Simulation summary

Formula, Space group, Case, Method, Calculated smallest direct gap [eV]
YIn2AlN4, Pm, on the lattice of YGa2AlN4, RS-DDH, 2.664